clean (110) surface of molybdenum, reaction [C4H9S]* + GaMe3 → Me* + [C4H9S]GaMe2 (GaMe3 = trimethylgallium) at a full inhibitor layer of butanethiol (bound by BuSH → C4H9S* + ½ H2; 5.9 per nm²), surface cell area 1.54 nm², p = 10 Pa by transition-state theory on rev-vdW-DF2//r2SCAN+rVV10 (remark: not checked against measurements; a higher saddle may lie on the way; from a constrained structure, not a true saddle; other bonds change too; with estimated vibrations) => log10 of the net rate per site in s⁻¹ at 150 °C, ignoring competing reactions -28.9, log10 of the net rate per site in s⁻¹ at 250 °C, ignoring competing reactions -23.6, log10 of the net rate per site in s⁻¹ at 350 °C, ignoring competing reactions -20.0
bare TiN(100), reaction C4H12NSi* + H2 → C4H13NSi + H* at a full inhibitor layer of bis(dimethylamino)dimethylsilane (bound by SiMe2(NMe2)2 → SiC4H12N* + C2H6N*; 1.1 per nm²), 1.78 nm² cell, gas at 10 Pa by transition-state theory on rev-vdW-DF2//r2SCAN+rVV10 (remark: r2SCAN+rVV10 missed its lab check on layers' densities and losses; its electronic state is in doubt; other bonds change too) => log10 of the net rate per site in s⁻¹ at 150 °C, ignoring competing reactions -24.7, log10 of the net rate per site in s⁻¹ at 250 °C, ignoring competing reactions -19.4, log10 of the net rate per site in s⁻¹ at 350 °C, ignoring competing reactions -15.8, log10 of the net rate per site in s⁻¹ at 450 °C, ignoring competing reactions -13.2
bare W(110), reaction C2H3O2* → C2H3O* + O* at a full inhibitor layer of acetic acid (bound by AcOH → C2H3O2* + ½ H2; 7.4 per nm²), 1.48 nm² cell by transition-state theory on r2SCAN+rVV10 (remark: this method missed its lab check on layers' densities and losses; faster ways of decomposing weren't searched; the loss may only thin the layer; the product can fall back, so it assumes a further step that takes 1 s; the products may lie far above their lowest places) => log10 of the net rate per site in s⁻¹ at 150 °C, ignoring competing reactions -23.8, log10 of the net rate per site in s⁻¹ at 250 °C, ignoring competing reactions -19.2, log10 of the net rate per site in s⁻¹ at 350 °C, ignoring competing reactions -16.1, log10 of the net rate per site in s⁻¹ at 450 °C, ignoring competing reactions -13.9
amorphous Si3N4 with 4.3 NH2 and 4.3 NH per nm², reaction N-H* + HfCp2Cl2 → N-Hf(C5H5)2Cl* + HCl (HfCp2Cl2 = dichlorobis(cyclopentadienyl)hafnium) at a full inhibitor layer of acetic acid (bound by AcOH + NH2* → C2H3O2* + NH3; 4.3 per nm²), 1.16 nm² cell, gas at 10 Pa by transition-state theory on r2SCAN+rVV10 (remark: not checked against measurements; a higher saddle may lie on the way; a spectator ligand has slipped on or left its metal; its edge-sharing tetrahedra may be unusually reactive; one patch of a glass that a learned potential made; the slab has a lower form; with estimated vibrations) => log10 of the net rate per site in s⁻¹ at 150 °C, ignoring competing reactions -35.3, log10 of the net rate per site in s⁻¹ at 250 °C, ignoring competing reactions -29.1, log10 of the net rate per site in s⁻¹ at 350 °C, ignoring competing reactions -24.8
clean (111) surface of platinum, reaction BuSH → C4H9S* + H* (by C-H scission; BuSH = butanethiol), surface cell area 1.07 nm², p = 10 Pa by transition-state theory on rev-vdW-DF2//r2SCAN+rVV10 (remark: this method missed its lab check on sticking probabilities; assumes that the H is carried off; its electronic state is in doubt; with estimated vibrations) => log10 of the net rate per site in s⁻¹ at 150 °C, ignoring competing reactions 2.8, log10 of the net rate per site in s⁻¹ at 250 °C, ignoring competing reactions 4.2, log10 of the net rate per site in s⁻¹ at 350 °C, ignoring competing reactions 4.3, log10 of the net rate per site in s⁻¹ at 450 °C, ignoring competing reactions 4.1
amorphous SiO$_{2}$ surface with an OH density of 4.1 nm⁻², reaction [C2H5O]* + MoCl5 → Cl* + [C2H5O]MoCl4 at a full inhibitor layer of ethanol (bound by EtOH + OH* → C2H5O* + H2O; 3.4 per nm²), surface cell area 1.45 nm², p = 10 Pa by transition-state theory on HSE06-D3(BJ)//r2SCAN+rVV10 (remark: not checked against measurements; one patch of a glass that a learned potential made; the slab has a lower form; with estimated vibrations) => log10 of the net rate per site in s⁻¹ at 250 °C, ignoring competing reactions -5.9, log10 of the net rate per site in s⁻¹ at 400 °C, ignoring competing reactions -4.9, log10 of the net rate per site in s⁻¹ at 550 °C, ignoring competing reactions -4.3
amorphous TiO$_{2}$ surface with an OH density of 4.1 nm⁻², reaction O-H* + MoCl5 → O-MoCl4* + HCl at a full inhibitor layer of (dimethylamino)trimethylsilane (bound by SiMe3(NMe2) + H* → SiC3H9* + C2H7N; 3.4 per nm²), less one molecule per cell,, surface cell area 1.46 nm², p = 10 Pa by transition-state theory on r2SCAN+rVV10 (remark: not checked against measurements; one patch of a glass that a learned potential made; with estimated vibrations) => log10 of the net rate per site in s⁻¹ at 250 °C, ignoring competing reactions -0.6, log10 of the net rate per site in s⁻¹ at 400 °C, ignoring competing reactions -0.9, log10 of the net rate per site in s⁻¹ at 550 °C, ignoring competing reactions -1.0
clean (111) surface of copper, reaction [C4H9S]* + CoCp2 → C5H5* + [C4H9S]Co(C5H5) (CoCp2 = bis(cyclopentadienyl)cobalt) at a full inhibitor layer of butanethiol (bound by BuSH → C4H9S* + ½ H2; 6.1 per nm²), surface cell area 1.48 nm², p = 10 Pa by transition-state theory on optB88-vdW//r2SCAN+rVV10 (remark: not checked against measurements; an inhibitor lifts off the surface, over an unknown barrier; from a constrained structure, not a true saddle; the final products' energy is unknown; with estimated vibrations) => log10 of the net rate per site in s⁻¹ at 150 °C, ignoring competing reactions -41.5, log10 of the net rate per site in s⁻¹ at 250 °C, ignoring competing reactions -33.8, log10 of the net rate per site in s⁻¹ at 350 °C, ignoring competing reactions -28.6
amorphous HfO2 with 6.7 OH per nm², reaction O-H* + Hf(NMe2)4 → O-Hf(NMe2)3* + HNMe2 (Hf(NMe2)4 = tetrakis(dimethylamido)hafnium) at a full inhibitor layer of iodoethane (bound by EtI → C2H5* + I*; 1.7 per nm²), 1.19 nm² cell, gas at 10 Pa by transition-state theory on HSE06-D3(BJ)//r2SCAN+rVV10 (remark: not checked against measurements; crowded by its periodic images; one patch of a glass that a learned potential made; other bonds change too; with estimated vibrations) => log10 of the net rate per site in s⁻¹ at 150 °C, ignoring competing reactions 4.1, log10 of the net rate per site in s⁻¹ at 250 °C, ignoring competing reactions 4.1, log10 of the net rate per site in s⁻¹ at 350 °C, ignoring competing reactions 4.0
amorphous Al$_{2}$O$_{3}$ surface with an OH density of 7.2 nm⁻², reaction MoCl5 → MoCl4* + Cl* at a full inhibitor layer of butanoic acid (bound by nPrCOOH + OH* → C4H7O2* + H2O; 4.5 per nm²), less one molecule per cell,, surface cell area 1.11 nm², p = 10 Pa by transition-state theory on HSE06-D3(BJ)//r2SCAN+rVV10 (remark: not checked against measurements; no saddle was found; one patch of a glass that a learned potential made; the product can fall back, so it assumes a further step that takes 1 s; the products lie above the transition state; the reference layer relaxed to a lower form; the slab has a lower form; with estimated vibrations) => log10 of the net rate per site in s⁻¹ at 250 °C, ignoring competing reactions -13.7, log10 of the net rate per site in s⁻¹ at 400 °C, ignoring competing reactions -12.8, log10 of the net rate per site in s⁻¹ at 550 °C, ignoring competing reactions -12.9
clean (0001) surface of ruthenium, reaction [C4H10O3P]H* + MoCl5 → [C4H10O3P]MoCl4* + HCl at a full inhibitor layer of butylphosphonic acid (bound by BuPO3H2 → PC4H10O3* + ½ H2; 5.7 per nm²), surface cell area 1.57 nm², p = 10 Pa by transition-state theory on r2SCAN+rVV10 (remark: not checked against measurements; each molecule is taken to wait as the bound ion; from a constrained structure, not a true saddle; the adsorbed precursor is ionized, so this holds only at about one per cell; the final products' energy is unknown; the reference layer relaxed to a lower form; with estimated vibrations) => log10 of the net rate per site in s⁻¹ at 250 °C, ignoring competing reactions -29.3, log10 of the net rate per site in s⁻¹ at 400 °C, ignoring competing reactions -20.4, log10 of the net rate per site in s⁻¹ at 550 °C, ignoring competing reactions -16.6
model native oxide of Cu: Cu$_{2}$O(100), bridging OH coverage 5.6 per nm², reaction [C4H9S]* + Ru(EtCp)2 → EtCp* + [C4H9S]Ru(EtCp) (Ru(EtCp)2 = bis(ethylcyclopentadienyl)ruthenium) at a full inhibitor layer of butanethiol (bound by BuSH + OH* → C4H9S* + H2O; 5.6 per nm²), less one molecule per cell,, surface cell area 1.43 nm², p = 10 Pa by transition-state theory on r2SCAN+rVV10 (remark: not checked against measurements; a structure isn't fully relaxed; a surface atom is drawn up, over an unknown barrier; from a constrained structure, not a true saddle; the final products' energy is unknown; with estimated vibrations) => log10 of the net rate per site in s⁻¹ at 150 °C, ignoring competing reactions -51.2, log10 of the net rate per site in s⁻¹ at 250 °C, ignoring competing reactions -41.5, log10 of the net rate per site in s⁻¹ at 350 °C, ignoring competing reactions -34.9